Simulation summary

Q: What does r²SCAN+rVV10 give for Rb3ThNp2S6 in C2/m?
A: The volume per atom is 28.3 Å^3/atom.

Task: estimate the r²SCAN+rVV10 result for RbNaNpCl5 in C2/c.
Answer: volume per atom 32.4 Å^3/atom

Q: What does r²SCAN+rVV10 give for La6Pt2Se3S in C2/m?
A: The volume per atom is 27.8 Å^3/atom.

Task: estimate the r²SCAN result for TiPdSb in P-62m.
Answer: volume per atom 18.5 Å^3/atom

Q: What does r²SCAN give for NaBrO2 in P21/c?
A: The volume per atom is 16.9 Å^3/atom.

Task: estimate the r²SCAN result for CaY2Cu in P4/mmm.
Answer: volume per atom 29.2 Å^3/atom

Task: estimate the r²SCAN+U result for Cs3Ag2PuCl8 in C2/m.
Answer: volume per atom 35.2 Å^3/atom

Task: estimate the r²SCAN result for NiRuAs in F-43m.
Answer: volume per atom 14.3 Å^3/atom